Calculated properties

1. NaSr3OsO6 in R-3c: r2SCAN meta-GGA ΔHf -2.44 eV per atom
2. Ba8SrPd4 in C2/m, #12: r2SCAN meta-GGA ΔHf -0.40 eV per atom
3. K3Na3PuI8 in R-3m, #166: r²SCAN+U ΔHf -1.56 eV per atom
4. plutonium beryllide (PuBe13) in Fm-3c, #226: r2SCAN meta-GGA ΔHf -0.14 eV per atom; vs measured: formation enthalpy = -36 kcal/mol, or -0.112 eV/atom (298 K)
5. AcNiReO6 in P312, #149: r²SCAN+U ΔHf -2.31 eV per atom
6. Sc5IrGa2 in I4/mcm: r2SCAN meta-GGA ΔHf -0.65 eV per atom
7. LaCoGeN in P4/nmm, #129: r2SCAN meta-GGA ΔHf -0.86 eV per atom
8. Zn3GaRhO6 in R3m, #160: r2SCAN meta-GGA ΔHf -1.57 eV per atom
9. Ti2Co2Ir2ZnAl in P-4m2, #115: r2SCAN meta-GGA ΔHf -0.73 eV per atom
10. LaPd2Sn2 in P21/m, #11: r2SCAN meta-GGA ΔHf -0.86 eV per atom
11. Ag2PbRhF8 in P2/m: r2SCAN meta-GGA ΔHf -1.77 eV per atom
12. Ta2VB6 in P6/mmm, #191: r2SCAN meta-GGA ΔHf -0.72 eV per atom